Q: What does PBE+D3(BJ) give for a 2D sheet of Bi₂Sb₄Se₆Te₃?
A: The E_vac − E_VBM is 5.6 eV.

Task: estimate the DFT-PBEsol result for a 2D sheet of InSe (indium monoselenide).
Answer: E_vac − E_VBM 6.0 eV

Task: estimate the LAK result for a 2D sheet of BiSbBr₆.
Answer: E_vac − E_VBM 6.9 eV

Q: What does DFT-PBEsol give for a sheet of In2TeSe (+2% uniaxial strain in its plane, at right angles to a shortest lattice vector, other dimensions held) (remark: doubtful)?
A: The E_vac − E_VBM is 5.4 eV.

Task: estimate the HSE06@PBE result for a 2D sheet of Mo₃SSe₃Te₂ (remark: doubtful).
Answer: E_vac − E_VBM 5.3 eV

Q: What does HSE06@PBE give for a 2D sheet of SnBiSbTe₄ (remark: doubtful: the step to a band edge, which was taken from another method's bands, may not hold here)?
A: The E_vac − E_VBM is 5.0 eV.

Task: estimate the LAK result for a 2D sheet of AsI₃ (arsenic(III) iodide).
Answer: E_vac − E_VBM 6.4 eV

Task: estimate the DFT-r2SCAN result for a 2D sheet of HfSeTe.
Answer: E_vac − E_VBM 5.0 eV

Task: estimate the DFT-PBE result for a 2D sheet of InTe (indium monotelluride) (biaxial strain ε∥ = +1%).
Answer: E_vac − E_VBM 5.4 eV

Task: estimate the HSE06+D3(BJ) result for a 2D sheet of As₂Se₃ (arsenic selenide) (uniaxial strain εxx = +2.4%, x ∥ shortest lattice vector).
Answer: E_vac − E_VBM 5.5 eV

Q: What does HSE06@PBE give for a sheet of MgCdCl4 (-1% uniaxial strain in its plane, at right angles to a shortest lattice vector)?
A: The E_vac − E_VBM is 8.9 eV.

Q: What does DFT-PBEsol give for a 2D sheet of HfSnS₄ (uniaxial strain εxx = +1.5%, x ∥ shortest lattice vector)?
A: The E_vac − E_VBM is 6.6 eV.